Calculated properties

We ran transition-state theory on rev-vdW-DF2//r²SCAN+rVV10 on Mo(CO)6 adsorbed on a full inhibitor layer of 1,2,4-triazole (bound by triazole + OH* → C2H2N3* + H2O; 2.7 per nm²), less one molecule per cell, on non-crystalline Al₂O₃ with 7.2 surface OH groups per square nanometer (1.11 nm² surface unit cell) (remark: not checked against measurements; one patch of a glass that a learned potential made; the slab has a lower form; with estimated vibrations) and found that its Arrhenius activation energy of molecular desorption (250 °C) is 0.36 eV, its log10 of the rate constant of molecular desorption in s⁻¹ (150 °C) is 12.1 and its log10 of the rate constant of molecular desorption in s⁻¹ (250 °C) is 13.0.